Calculated properties

- Nb2Cu5Al [Pmmm], in the Nb2Ru5Al lattice: DFT (PBEsol) D(E) averaged from about 0.2 eV below to about 0.2 eV above E_F 1.271 states/eV per atom
- CrCoPd6 [P4/mmm]: optB86b-vdW (remark: not the ground state) D(E) averaged from about 0.2 eV below to about 0.2 eV above E_F 1.778 states/eV per atom, spin polarization P close to the Fermi level -6.91 %, max. atomic spin moment m_s 2.831 μB